With DD-r2SCAN, we obtain for H in an interstitial position paired with C substituting for O (Hᵢ–C(O)) in alpha-Al₂O₃ in R3̄c, rhombohedral (net magnetization 1 μB (q = 0), 0 μB (q = -1)) (remark: such values missed their lab check) a vertical PL energy, conduction band electron captured by the defect at q = 0 of 3.60 eV, a vertical optical ionization energy, electron to the conduction band, initial charge state -1 of 6.95 eV, a vertical optical emission energy, defect to valence band, charge -1 before capture of 3.20 eV and a vertical absorption energy for exciting a valence band electron to the defect at charge 0 of 6.54 eV. Calculations on a Zn atom (bonded to 5 O; to 4 O without the defect; 2.70 Å from the defect) at an O vacancy (charge +2; the missing O was bonded to 2 In and 2 Zn; nearest metals Zn at 2.2 Å, Zn at 2.7 Å, In at 2.8 Å, In at 3.0 Å and Zn at 3.1 Å) in a-InZnO (In:Zn = 1:2) with LAK on r2SCAN geometries (remark: such values missed their lab check; a learned potential made the glass; the sign means little, as η is near 1) yield a QCC C_Q for Zn-67 of -22.4 MHz. With r2SCAN with HSE06 band edges, we obtain for interstitial Au in Ga3AlP4 in P-43m (an ordered alloy, in the growth that favours it most, with chemical potentials relative to the elements of 0 eV for Au) (remark: a lower state may be missing; not checked against measurements) an E_form at the VBM (q = +2) of 2.17 eV, an E_form at the VBM (q = +1) of 1.85 eV, an E_form at the VBM (q = 0) of 3.38 eV, an E_form at the VBM (q = -1) of 4.91 eV and a defect formation enthalpy with the Fermi energy at midgap of 3.00 eV. With optB88-vdW//rev-vdW-DF2, we obtain for Cu(hfac)(cod) adsorbed on Al-terminated θ-CuAl2(001) precovered with 13.7 H per nm² (1.83 nm² cell, cod: 1,5-cyclooctadiene, hfac: hexafluoroacetylacetonate) (remark: the same calculation in rev-vdW-DF2 missed its lab check on clean surfaces; the surface itself rearranges; the layer rearranges into a higher form than its reference, and a lower one may exist; an adsorbed state may be short-lived; it may split as it lands; may include a further rebuilding of the surface) an adsorption energy E_ads (negative = bound) of -3.49 eV. Calculations on Ru growth on Ru(101̄1) by thermal ALD with sequential pulses of Ru(DMPD)(EtCp) (DER) and H₂O (doses: 10 Pa for 2 s then 100 Pa for 10 s, with 5 s purges, dmpd: 2,4-dimethylpentadienyl) with a mean-field microkinetic model on r2SCAN+rVV10//rev-vdW-DF2 (worse than guessing on published processes) (remark: this model missed its lab check; the model has no sink for the precursor's carbon, so any that stays limits growth; no growth of Ru, with solid C favoured; that may be false, as this functional puts deposition too far uphill) yield a net growth per cycle of ruthenium at a deposition temperature of 100 °C of 0.00 atoms/nm² and a net growth per cycle of ruthenium at a deposition temperature of 200 °C of 0.00 atoms/nm². Calculations on an O atom (neighbours In at 2.06 Å (which has 5 O), In at 2.17 Å (6 O), In at 2.25 Å (6 O), In at 2.30 Å (5 O)) in amorphous In-Zn oxide (In:Zn = 2:1) (defect-free, quenched sample 7, 1 eV broadening, energy scale calibrated to ZnO's measured peak) with r2SCAN with half a core hole (remark: such values missed their lab check; a learned potential made the glass) yield an oxygen K-edge photoabsorption onset (defined by σ reaching 0.25 Mb) of 531.49 eV, an E_centroid (O K-edge XAS, 528–548 eV) of 538.56 eV, an energy of the 1st of 4 peaks in the oxygen K-edge X-ray absorption spectrum of 533.4 eV, an O K-edge XAS peak position (peak 2 of 4) of 538.4 eV, an O K-edge XANES peak position (peak 3 of 4) of 541.2 eV and an O K-edge XANES peak energy (peak 4 of 4) of 544.9 eV. With r2SCAN, we obtain for AlAs in F4̄3m, cubic ((110)[001] shear loading, all other σij = 0) a shortest Al–As bond length at peak stress among bonds present in the unstrained crystal of 2.4 Å and a maximum Al–As bond length at peak stress (bonds as defined in the unstrained crystal) of 2.71 Å. With PBEsol ΔSCF on r2SCAN geometries, we obtain for a vacancy on the Hf sublattice paired with Ti substituting for Hf (V(Hf)–Ti(Hf)) in hafnon (HfSiO₄) (charge 0, atom: O with 1 O at 1.49 Å and 1 Si at 1.70 Å, 1.9 Å from the defect) (remark: such values missed their lab check; less sure, as charge may have moved towards the hole) an O 1s core-level shift relative to the perfect crystal of 1.61 eV.